Compound, Case, Theory, Remark, Result
amorphous In-Ga mixed oxide with a molar In-to-Ga ratio of 1:5, "Ga atom (bonded to 4 O at 1.81 to 1.90 Å), quenched, defect-free, sample ID 1", r²SCAN, such values missed their lab check; a learned potential made the glass, ⁷¹Ga quadrupolar coupling constant C_Q 21.6 MHz; electric field gradient asymmetry parameter 0.54
low-density a-InGaZnO4 (ρ = 4.75 g/cm³), "Ga atom (bonded to 4 O; 3.52 Å from the defect) at interstitial H (charge -1; as H on metal; nearest metals In at 1.9 Å, Zn at 1.9 Å, In at 2.3 Å, Ga at 3.1 Å and In at 3.3 Å)", HSE06 on r2SCAN geometries, such values missed their lab check; a learned potential made the glass; usually not the lowest form at this charge; includes a lasting rearrangement of the glass, ⁷¹Ga quadrupolar coupling constant C_Q 8.9 MHz
amorphous Ga2O3, "Ga atom (bonded to 4 O; 3.81 Å from the defect) at an O vacancy holding two H (charge +2; as one H on metal and a hydroxyl; the missing O was bonded to 3 Ga; nearest metals Ga at 1.8 Å, Ga at 1.9 Å, Ga at 2.4 Å, Ga at 3.1 Å and Ga at 3.5 Å)", HSE06 on r2SCAN geometries, such values missed their lab check; a learned potential made the glass, ⁷¹Ga quadrupolar coupling constant C_Q 13.6 MHz
amorphous Ga-Zn oxide (Ga:Zn = 1:2), "Ga atom (bonded to 3 O and 1 H; to 4 O without the defect; 1.76 Å from the defect) at an O vacancy holding two H (charge +2; as one H on metal and a hydroxyl; the missing O was bonded to 2 Ga and 1 Zn; nearest metals Ga at 1.8 Å, Ga at 1.9 Å, Zn at 2.3 Å, Zn at 2.7 Å and Zn at 3.6 Å)", HSE06 on r2SCAN geometries, such values missed their lab check; a learned potential made the glass, ⁷¹Ga quadrupolar coupling constant C_Q -34.8 MHz
amorphous Ga-Zn mixed oxide with a molar Ga-to-Zn ratio of 5:1, "Ga atom (bonded to 5 O; 2.41 Å from the defect) at interstitial H (charge -1; as a hydroxyl; nearest metals Ga at 2.4 Å, Ga at 2.4 Å, Zn at 2.9 Å, Ga at 2.9 Å and Ga at 3.3 Å)", HSE06 on r2SCAN geometries, "such values missed their lab check; a learned potential made the glass; metals trap two of the electrons, and in HSE06 such forms are almost never as stable as charge +1", ⁷¹Ga quadrupolar coupling constant C_Q 17.9 MHz
amorphous In-Ga mixed oxide with a molar In-to-Ga ratio of 1:1, "Ga atom (bonded to 4 O; 3.08 Å from the defect) at an O vacancy (charge 0; the missing O was bonded to 1 In and 2 Ga; nearest metals Ga at 1.6 Å, In at 2.2 Å, Ga at 3.1 Å, Ga at 3.7 Å and In at 3.8 Å)", r²SCAN, such values missed their lab check; a learned potential made the glass, ⁷¹Ga quadrupolar coupling constant C_Q 27.4 MHz; electric field gradient asymmetry parameter 0.30
amorphous indium gallium zinc oxide with an atomic ratio of In:Ga:Zn = 2:1:2, "Ga atom (bonded to 4 O at 1.82 to 1.88 Å) (the higher in coupling of 2 such), quenched, defect-free, sample ID 1", LAK on r2SCAN geometries, such values missed their lab check; a learned potential made the glass, ⁷¹Ga quadrupolar coupling constant C_Q -11.6 MHz
amorphous indium gallium zinc oxide with an atomic ratio of In:Ga:Zn = 2:2:1, "Ga atom (bonded to 5 O at 1.85 to 2.04 Å) (the higher in coupling of 2 such), quenched, defect-free, sample ID 6", r²SCAN, "such values missed their lab check; a learned potential made the glass; the sign means little, as η is near 1", ⁷¹Ga quadrupolar coupling constant C_Q -16.8 MHz; electric field gradient asymmetry parameter 0.90